Calculated properties

- Au5 Ba6 Ge1 in Cmmm, #65: r2SCAN dNN(Ba–Ge) 3.43 Å, dNN(Ba–Au) 3.45 Å
- Sr2MgIn2 in C2/m: r2SCAN dNN(Mg–In) 2.94 Å, nearest-neighbour In–In distance 2.97 Å, dNN(Sr–In) 3.51 Å
- As1 Br1 F10 in P-1, #2: r2SCAN+rVV10 dNN(As–F) 1.70 Å, dNN(Br–F) 1.70 Å
- Sc6Sb3AsSe2 in C2/m: r2SCAN dNN(Sc–As) 2.74 Å, dNN(Sc–Se) 2.80 Å, dNN(Sc–Sb) 2.88 Å
- Fe1 Ge1 Mg1 O4 in Imma, #74: r2SCAN+U dNN(Ge–O) 1.78 Å, dNN(Mg–O) 2.08 Å, dNN(Fe–O) 2.12 Å
- Br6 Cs1 Li1 Np1 in P-31c, #163: r2SCAN+U dNN(Li–Br) 2.77 Å, dNN(Np–Br) 2.78 Å, dNN(Cs–Br) 3.64 Å
- Mg2ZnGa in Amm2: r2SCAN dNN(Zn–Ga) 2.57 Å, dNN(Mg–Zn) 2.76 Å, dNN(Mg–Ga) 2.79 Å
- Ce1 K2 N6 O18 in P21/c, #14: r2SCAN dNN(N–O) 1.21 Å, dNN(Ce–O) 2.51 Å, dNN(K–O) 2.80 Å
- Au3 Zn2 in Fdd2, #43: r2SCAN dNN(Au–Zn) 2.67 Å
- Cs1 Cu3 F12 K4 in Im-3, #204: r2SCAN dNN(Cu–F) 1.83 Å, dNN(K–F) 2.58 Å, dNN(Cs–F) 3.37 Å
- monoclinic CeTaO4 in P21/c: r2SCAN+U dNN(Ta–O) 1.92 Å, dNN(Ce–O) 2.35 Å
- C11H13BrN2O2S2 in P-1: r2SCAN+rVV10 dNN(H–N) 1.03 Å, dNN(C–H) 1.08 Å, dNN(C–N) 1.29 Å, dNN(C–O) 1.34 Å, nearest-neighbour C–C distance 1.38 Å, dNN(C–S) 1.67 Å
- Cl4 In1 Tl1 in I41/amd, #141: r2SCAN+rVV10 dNN(In–Cl) 2.37 Å, dNN(Tl–Cl) 3.18 Å
- Ba1 H9 Mg2 Rb3 in P-3m1, #164: r2SCAN dNN(Mg–H) 1.94 Å, dNN(Ba–H) 2.55 Å, dNN(Rb–H) 2.88 Å
- Ce(SO4)2·4H2O in Fddd, #70: r2SCAN+rVV10 dNN(H–O) 0.98 Å, dNN(S–O) 1.47 Å, dNN(Ce–O) 2.32 Å
- C12H12O6P2 in P21/c: r2SCAN+rVV10 dNN(H–O) 1.01 Å, dNN(C–H) 1.08 Å, nearest-neighbour C–C distance 1.39 Å, dNN(P–O) 1.51 Å